Computed values

optPBE-vdW gives AuNi6Rh (space group P4/mmm) an average DOS within approximately ±0.2 eV of the Fermi level of 1.495 states/eV per atom, a spin polarisation in the vicinity of the Fermi level of -54.84 % and a maximum spin magnetic moment on a single atom of 0.766 Bohr magnetons.
PET-OMat-S (machine-learned potential) predicts that Co4W3Ta2 (space group P-3m1) has an isotropic shear modulus μ (Hill approximation) of 45.27 GPa, an E_VRH of 127.2 GPa, a c11 of 325.8 GPa, a c12 of 195.8 GPa, a c13 of 153.8 GPa and a c33 of 356.9 GPa.
HSE03 gives Y4Pt4Ga (space group C2/m) an average DOS within approximately ±0.2 eV of the Fermi level of 0.494 states/eV per atom.
r2SCAN+D3(BJ) gives TiMoReS6 (space group Cm) (+1.2% uniaxial strain along [100]) a computed band gap of 0.0 eV.